1. uncovered (111) face of rhodium, C atom (in C2H5Zn; bonded to 2 H, C and Zn) of the adsorbed product of the step ZnEt2 → ZnEt* + Et*, at a coverage of 1.01/nm²: r2SCAN on r2SCAN+rVV10 geometries (remark: the product may have lower forms) C Bader charge (ground state) -0.24 e, final-state Bader charge of C, including the core-hole charge -1.12 e, Bader electrons gained by the adsorbate upon core-hole creation (overestimates the charge transfer) 0.67
2. H interstitial in amorphous In-Ga-Zn-O (In:Ga:Zn = 1:3:6), 154-atom model no. 6, EF = E_CBM, chemical potential from ½H2: r²SCAN (remark: a learned potential made the glass; not checked against measurements) formation energy at the most stable site in charge state +1 -0.80 eV, most-stable-site formation energy (charge -1, only hydridic H counted at -1) 0.74 eV, lowest formation energy over all sites for a hydroxyl next to two trapped electrons at charge -1 0.22 eV
3. the reaction SiClOC(CH3)(CHC(CH3)(O))* → SiOC(CH3)(CHC(CH3)(O))* + Cl* on Si-terminated PtSi(011) (axes b < a < c): r2SCAN+rVV10//rev-vdW-DF2 (remark: not checked against measurements) ΔEr (each adsorbed species calculated separately) 0.08 eV
4. cyclo-CCHCHCHCH adsorbed on the Co/Si-terminated CoSi2(110) surface: rev-vdW-DF2 net Bader charge of the adsorbate -1.21 e, adsorbate-induced work function change, one adsorbate per 1.21 nm² -0.39 eV, highest-frequency harmonic mode of the adsorbate 3132 cm^-1
5. Mo(CO)6 on AlN(0001), top Al atoms three-quarters NH2-terminated and one-quarter NH3-terminated, adsorbed as the whole molecule, 1.00 per square nanometre: ωB97M-V//r2SCAN+rVV10 (remark: not checked against measurements; the slab has an unscreened polarization field) adsorbate binding energy Eb (more negative = stronger binding) -0.51 eV
6. gaseous RuF3, 10 Pa diluted in 100 Pa N2: unimolecular rate theory on PBE0-D3(BJ) (remark: the same calculation in ωB97M-V missed its lab check on main-group rates; spin-orbit coupling is treated only roughly) log10 of the upper-bound overall first-order rate of one-step unimolecular decomposition in s⁻¹ at 100 °C -29.7, log10 of the upper-bound overall first-order rate of one-step unimolecular decomposition in s⁻¹ at 200 °C -20.9, log10 of the upper-bound overall first-order rate of one-step unimolecular decomposition in s⁻¹ at 300 °C -15.2, log10 of the upper-bound overall first-order rate of one-step unimolecular decomposition in s⁻¹ at 400 °C -11.3
7. WF6 adsorbed on bare wurtzite ZnO(10-10), coverage 0.75 per nm², intact: ωB97M-V//r2SCAN+rVV10 (remark: not checked against measurements; a bond of the surface opens) adsorbate binding energy Eb (more negative = stronger binding) -2.26 eV
8. amorphous In-Ga-Zn-O (In:Ga:Zn = 4:1:1), In atom (with a share of the trapped electrons; neighbours O at 2.12, 2.16, 2.21 and 2.24 Å; nearest metal Ga at 2.77 Å; 2.04 Å from the defect) at an O vacancy (charge 0; the missing O was bonded to 2 In, 1 Ga and 1 Zn; nearest metals Ga at 1.3 Å, In at 2.0 Å, In at 2.4 Å, Zn at 2.5 Å and In at 3.5 Å): HSE06 ΔSCF on r2SCAN geometries (remark: not checked against measurements; a learned potential made the glass) In 3d chemical shift in binding energy, referenced to the average of all In sites in the defect-free film -0.43 eV
9. removal of one neutral hydrogen atom from gaseous TiH2⁻ to leave TiH⁻: ωB97M-V//ωB97X-D3(BJ) (remark: not checked against measurements; a ground state's spin is unsure) fragmentation energy at 0 K 2.62 eV
10. two-atom system of uncharged Ar and K in free space, lowest unrestricted SCF solution located: scalar-relativistic r2SCAN ⟨S²⟩ value at R = 1.6 Å 0.75, ⟨S²⟩ value at R = 1.8 Å 0.75, ⟨S²⟩ value at R = 2 Å 0.75, ⟨S²⟩ value at R = 2.2 Å 0.75, ⟨S²⟩ value at R = 2.4 Å 0.75, ⟨S²⟩ value at R = 2.6 Å 0.75
11. the aqueous oxidation of the Si-Si bond of SiH2F-SiH3 (a cluster model of silicon) by HO2⁻, 3 further explicit waters, etchant at 1 mol/L, multistep oxidation: LC-ωPBE-D3(BJ)/SMD//B3LYP-D4 (remark: this method missed its lab check; no saddle was found, so a constrained structure stands in for it; in ωB97M-V/SMD it lies below a neighboring minimum, so is no barrier from that side) G_rel of the 1st TS (forming Si–O bond, 25 °C, zero at separated reactants) 12.9 kJ/mol
12. Al2O3 on As-terminated In0.5Ga0.5As(001), As atom (bonded to 1 Al at 2.42 Å, 1 As at 2.52 Å, 1 Ga at 2.64 Å and 1 In at 2.66 Å; 1.3 Å into the In0.5Ga0.5As from the interface) in a stack: HSE (remark: one small model of the interface; the alloy is an ordered stand-in) IAO partial charge on As in the ground state -0.18 e
13. P21/c monoclinic phase of Hf0.5Zr0.5O2 with La dopants on 6.25% of cation sites and Ta co-dopants on 6.25%, polar-phase (001) in-plane lattice, ε∥ = -2%, this phase in its lowest-energy epitaxial orientation, single quasirandom Hf14Zr14La2Ta2O64 supercell: HSE06 on r2SCAN+rVV10 geometries (remark: not checked against measurements) calculated energy gap (counting any defect levels) 5.15 eV
14. cyclopentadiene on the Ru(10-15) surface: optB88-vdW//rev-vdW-DF2 (remark: the same calculation in rev-vdW-DF2 missed its lab check on binding energies) ΔG of adsorption at 200 °C and a pressure of 10 Pa, harmonic adsorbate model -1.43 eV, ΔG of adsorption at 300 °C and a pressure of 10 Pa, harmonic adsorbate model -1.16 eV, ΔG of adsorption at 400 °C and a pressure of 10 Pa, harmonic adsorbate model -0.89 eV
15. amorphous Ga-Zn oxide (Ga:Zn = 2:1), O atom (of those within 4 Å) whose 1s level changes most at an O vacancy holding one H (charge -1; with two electrons trapped on metals): r²SCAN (remark: such values missed their lab check; a learned potential made the glass; some sites include a lasting rearrangement of the glass; most sites are probably less stable than at charge +1) unsigned ¹⁷O QCC (C_Q), avg. of 6 sites 5.39 MHz, ¹⁷O NMR quadrupolar coupling magnitude abs(C_Q), lowest of 6 sites 4.63 MHz, maximum absolute nuclear quadrupole coupling constant C_Q of oxygen-17 among 6 sites 6.11 MHz, ¹⁷O NQCC (C_Q) magnitude scatter (1σ, N = 6 sites) 0.64 MHz
16. gas-phase reaction Ta(NEtMe)5 + H2S → Ta(NEtMe)4(SH) + HNEtMe: PBE0-D3(BJ) absolute value of the TS imaginary frequency 560 cm^-1, TS S-H bond distance (cleaving bond) 1.503 angstrom, TS Ta-N bond distance (cleaving bond) 2.170 angstrom, forming N-H bond length in the transition state 1.536 angstrom, forming Ta-S bond length in the transition state 3.087 angstrom
17. two-Si-backed N dangling-bond trap near the Si3N4-on-Si(001) interface, 0.4 Å into the Si from interface 1, total charge 0, reaction: N• + H2 → N-H + H: HSE (remark: one path at one site in one model; the released atom ends up bonded, not free; the reactants have a lower arrangement; not checked against measurements) ΔE‡ (forward) 0.22 eV
18. amorphous In-Ga-Zn-O (In:Ga:Zn = 2:2:1), Zn atom (neighbours O at 1.91, 1.94, 1.99 and 2.02 Å; nearest metal In at 3.08 Å), quenched sample no. 3, free of defects: LAK ΔSCF on r2SCAN geometries (remark: not checked against measurements; a learned potential made the glass) Zn 2p chemical shift in binding energy, referenced to the average of all Zn sites in the defect-free film 0.18 eV
19. tungsten disilicide (WSi2) [#139], freestanding [110]-oriented nanowire, 0.48 nm in diameter,, 6 atoms per unit cell, composition W2Si4: RPBE on rescaled r2SCAN geometries (remark: this method missed its lab check on elements' work functions; partly reconstructed from the ideal cut; run without spin, though it may be magnetic) work function Φ 4.39 eV
20. polar orthorhombic (Pca21) ZrO2 with Mg on 3.12% of the cation sites and compensating vacancies on 1.56% of the O sites, stress-free, one quasi-random Zr31MgO63 cell: HSE (remark: not checked against measurements) ⟨ε∞⟩ 4.61
21. two-atom system of uncharged C and Tl in free space, lowest electronic state found, positive when Tl carries the partial positive charge: scalar-relativistic r2SCAN dipole moment at R = 0.2 Å 1.06 D, dipole moment at R = 0.25 Å 2.19 D, dipole moment at R = 0.3 Å 1.21 D, dipole moment at R = 0.35 Å 0.36 D, dipole moment at R = 0.4 Å -0.37 D, dipole moment at R = 0.45 Å -0.85 D
22. a bilayer of PtSSe (S-Pt-Se from the bottom) on H-MoTe2 in AbA CbA stacking, sites lettered from the bottom, anions in capitals, strained to a common lattice: rev-vdW-DF2 (remark: not checked against measurements) Ev vs. top-surface vacuum level -4.861 eV, EC − E_vac,top -4.333 eV
23. dissociative electron attachment to gas-phase MoCl5(NH2) yielding MoCl4(NH2)⁻ + Cl: B2GP-PLYP-D3(BJ)//ωB97X-D3(BJ) (remark: not checked against measurements) reaction threshold energy from thermochemistry at 0 K -2.11 eV
24. the reaction NH* → H* + N* on Mo(110) precovered with 12.5 NH per nm², 1.12 nm² cell: rev-vdW-DF2 (remark: not checked against measurements; the layer rearranges into a higher form than its reference, and a lower one may exist) ΔEr (each adsorbed species calculated separately) -0.20 eV